Calculated properties

Y<sub>2</sub>TaNbO<sub>8</sub> (#3) | HSE06@PBE | calculated largest eigenvalue gap in the neighborhood of the Fermi level 5.599 eV | calculated HOMO-LUMO energy gap ΔE<sub>HL</sub> 5.599 eV
BaSeS (Cc), (010) surface, 9.9 Å film | SevenNet-0+D3(BJ) (machine-learned potential) | surface energy per unit area 0.63 J/m2
w-boron nitride, (11-20) slab, thickness t = 6.4 Å | DFT (PBE) | surface energy per unit area 2.21 J/m2
Pd<sub>6</sub>SiGe<sub>2</sub> (#174) | DFT (PBEsol) | E<sub>f</sub> -0.64 eV per atom
half-Heusler TiPtGe, Ti<sub>i</sub><sup>0</sup>, 48-atom supercell | HSEsol (remark: doubtful) | calculated largest eigenvalue gap in the neighborhood of the Fermi level 0.870 eV
Zr3TiC4 (Pm-3m), Cl substituting for C (next to 6 Zr), 1 in 16 | DFT (r2SCAN) | a-axis lattice constant 4.673 Å | average distance from the dopant site to its 6 nearest neighbors 2.486 Å | change in cell volume per atom 2.476 %
In2PBr (Pmn21), sheet, 1 layer | HSE06@PBE | EA 5.15 eV
In<sub>6</sub>Se<sub>5</sub>S (#8) | rev-vdW-DF2 (remark: doubtful: the gap is so narrow that the bands may be inverted) | CBM effective mass 0.05 m0
HfTiNbN3 (I4mm), (110) surface, 8.7 Å film | DFT (PBEsol) | density of electronic states g(E) within roughly 0.2 eV on either side of the Fermi level 0.413 states/eV per atom
NaBiAsBr (#160), V<sub>Bi</sub><sup>0</sup>, 28-atom supercell | r²SCAN+D3(BJ) | mean outward relaxation of the nearest neighbours around the defect 0.070 Å | largest displacement of a host atom 0.094 Å
Ca<sub>2</sub>SbBr (#187), (11-20) slab, thickness t = 5.3 Å | SCAN | EA 2.56 eV
HfSn<sub>3</sub>S<sub>4</sub>Se<sub>4</sub> (#6) | HSE06@PBE | calculated VBM–CBM gap 0.95 eV
HfWTi<sub>2</sub>O<sub>8</sub> (#25), Bi<sub>Ti</sub> (site 1 of 2), 1 of 4 replaced | DFT (PBEsol) (remark: doubtful: the average over energy may be far from the value at the Fermi level itself, and can even change the other way) | density of electronic states g(E) within roughly 0.4 eV on either side of the Fermi level 0.197 states/eV per atom
NbTa<sub>2</sub>TiO<sub>8</sub> (#2) | MACE-MPA-0 (machine-learned potential) | Hill shear modulus 75.05 GPa | polycrystalline Young's modulus (Hill) 201.5 GPa | Γ-point frequency of the computational cell's topmost phonon branch 659.9 1/cm | Hill-averaged Poisson ratio 0.343 | longitudinal sound speed in the polycrystalline material 6.515 km/s | transverse elastic wave velocity in the polycrystal 3.188 km/s
MoB (molybdenum monoboride) (#141), (110) slab, thickness t = 5.5 Å | DFT (PBE) | WF 4.70 eV
Zn<sub>4</sub>S<sub>3</sub>Te (#156), (11-20) slab, thickness t = 7.8 Å | DFT (PBEsol) | calculated smallest valence-to-conduction band gap at the same k-point 2.028 eV
Al<sub>5</sub>P<sub>3</sub>As<sub>2</sub> (#160), (11-20) slab, thickness t = 3.9 Å | HSEsol | EA 3.59 eV
Sn<sub>2</sub>Ge<sub>3</sub>Si<sub>3</sub> (#8) | PET-OMat-S (machine-learned potential) | Hill shear modulus 33.34 GPa | polycrystalline Young's modulus (Hill) 83.25 GPa | Hill-averaged Poisson ratio 0.248 | Vickers hardness H<sub>V</sub> from an empirical formula 5.034 GPa
NaCl-type barium selenide, (110) slab, thickness t = 6.9 Å | DFT (r2SCAN) | surface energy per unit area 0.73 J/m2
WSSe, neutral Se vacancy in a sheet, under -1% of biaxial strain in its plane, 36-atom cell, from the pure elements | DFT (PBE) | E<sub>form</sub> 2.15 eV
Fe<sub>2</sub>CoPt<sub>2</sub>Ni<sub>3</sub> (#12), Zn<sub>Fe</sub> (site 1 of 2), 12.5% Zn-doped | r²SCAN+rVV10 | density of electronic states g(E) within roughly 0.4 eV on either side of the Fermi level 0.564 states/eV per atom | spin polarization around the Fermi energy -49.31 % | total magnetic moment per cell 41.06 μ_B | maximum atom-resolved spin moment 3.297 μ_B
ZrSiC<sub>2</sub> (#156) | hybrid DFT (HSE06) | calculated largest eigenvalue gap in the neighborhood of the Fermi level 1.527 eV | calculated HOMO-LUMO energy gap ΔE<sub>HL</sub> 1.527 eV
rhombohedral antimony selenide, V<sub>Se</sub><sup>0</sup> (6-fold site), selenium-rich, 35 atoms/cell | PBE+D3(BJ) (remark: doubtful) | E<sub>form</sub> 1.94 eV
HfZrN (#65), (100) slab, thickness t = 15.0 Å | AM05 | density of electronic states g(E) within roughly 0.2 eV on either side of the Fermi level 0.637 states/eV per atom